Calculated properties

Within r2SCAN meta-GGA, tetragonal Fe2 Nd1 O5 Ra1 (P4/mmm) is found to have a misfit strain for the best symmetry-preserving match to Fe(001) of 1.8 %, a minimal coincident interface area (MCIA) with Fe(001) at 2% tolerance of 16 Å², an ε_misfit for the best simple lattice match to Fe(001) without symmetry breaking of 1.8 % and a strain ε at the optimal simple lattice match with Fe(001) of 1.8 %.
Ba2Mn3Sb2O2 (I4/mmm) was studied in r2SCAN meta-GGA, where its misfit strain for the best symmetry-preserving match to Fe(001) equals 6.7 %, its minimal coincident interface area (MCIA) with Fe(001) at 2% tolerance equals 74 Å², its ε_misfit for the best simple lattice match to Fe(001) without symmetry breaking equals 6.7 % and its strain ε at the optimal simple lattice match with Fe(001) equals 6.7 %.
Within r2SCAN meta-GGA, tetragonal As3 Ca2 Mg1 Mn3 O3 Tb1 (P4/nmm) is found to have a misfit strain for the best symmetry-preserving match to Fe(001) of 2.0 %, a minimal coincident interface area (MCIA) with Fe(001) at 2% tolerance of 16 Å², an ε_misfit for the best simple lattice match to Fe(001) without symmetry breaking of 2.0 % and a strain ε at the optimal simple lattice match with Fe(001) of 2.0 %.